Calculated properties

Li6BaZn2 in #123 was studied in PBEsol, where its D_calc equals 2.60 g/cm^3 and its density of states at the Fermi level equals 0.61 per eV per atom.
SrCu2As2 in #139 was studied in PBEsol, where its total magnetic moment per atom equals 0.00 μB per atom.
Within r2SCAN, CaPt in Cmcm is found to have a D_calc of 8.56 g/cm^3, an energy above the convex hull of competing phases of 33 meV/atom, a cohesive energy (E_coh) of 4.82 eV per atom and a density of states at the Fermi level of 0.13 per eV per atom.
Within r2SCAN, MgVN2 in #166 is found to have a total magnetic moment per atom of 0.00 μB per atom.
Within r2SCAN, ThC3 in C2/m is found to have an enthalpy of formation of -0.06 eV per atom.
Within r2SCAN+rVV10, from the optical spectrum, InBN in #29 is found to have an ωp,intra of 6.34 eV.
ZnIn2SnN4 in #82 was studied in r2SCAN, where its calculated minimum direct band gap equals 0.09 eV.
CaRhGeH in #129 was studied in PBE, where its D_calc equals 5.50 g/cm^3, its energy above the convex hull of competing phases equals 21 meV/atom, its cohesive energy (E_coh) equals 4.10 eV per atom and its density of states at the Fermi level equals 0.21 per eV per atom.
Within the Wannier-Mott model (on r2SCAN's masses and permittivity), LiSrSb in Pnma is found to have a Wannier exciton Bohr radius aX of 26.8 Å and an Eb (Wannier-Mott) of 0.031 eV.
BaGa in #63 was studied in r2SCAN, where its volume equals 35.1 Å³ per atom.
Within r2SCAN, NaZrTe2 in #166 is found to have a volume of 28.2 Å³ per atom.
Li2ZnO2 in #164 (spin-unpolarized) was studied in r2SCAN, where its volume equals 8.6 Å³ per atom.